With PET-OMAD-S (machine-learned potential), we obtain for wurtzite mercury sulfide a formation energy of -0.19 eV per atom. Experiment gives HgS (phase not stated) a formation enthalpy of -13.9 kcal/mol (298 K).
Calculations on AgCuRuTi in I-4m2 with GGA-PBEsol yield a formation energy of -0.11 eV per atom.
Calculations on IrNbRu2 in P4/mmm with r2SCAN meta-GGA yield a formation energy of -0.37 eV per atom.
Calculations on CNNbRu in R3m with GGA-PBE (remark: doubtful: it includes the strain energy of another functional's geometry) yield a formation energy of -0.24 eV per atom.
Calculations on CNTaTi in P3m1 with revPBE yield a formation energy of -0.93 eV per atom.
Calculations on AlNbO4 (aluminum niobate) in C2/c with GGA-PBEsol yield a formation energy of -2.90 eV per atom.
Calculations on A15 CoV3 with SevenNet-0 (machine-learned potential) yield a formation energy of -0.19 eV per atom.
Calculations on Mo3Ti in Pm-3n with PET-OMat-S (machine-learned potential) yield a formation energy of 0.01 eV per atom.
With PET-OMAD-S (machine-learned potential), we obtain for AlBe2Rh3 in P-3m1 a formation energy of -0.78 eV per atom.
Calculations on AsGaIn2P2 in I-4m2 with GGA-PBEsol yield a formation energy of -0.23 eV per atom.
With MS2, we obtain for CsAu3S2 in P-3m1 (remark: doubtful: it includes the strain energy of another functional's geometry) a formation energy of -0.38 eV per atom.
Calculations on PdCuSn2 in P-3m1 with MACE-MPA-0 (machine-learned potential) yield a formation energy of -0.27 eV per atom.
With PET-MAD-S 1.6 (machine-learned potential), we obtain for AsNaSr in P-62m a formation energy of -1.08 eV per atom.
With GGA-PBEsol, we obtain for AlCTiW in P63mc a formation energy of -0.52 eV per atom.
With rSCAN, we obtain for GaN2Sc in P3m1 (remark: doubtful: it includes the strain energy of another functional's geometry) a formation energy of -1.20 eV per atom.
Calculations on CaPbF6 (calcium hexafluoroplumbate) in Fm-3m with r2SCAN meta-GGA yield a formation energy of -2.91 eV per atom.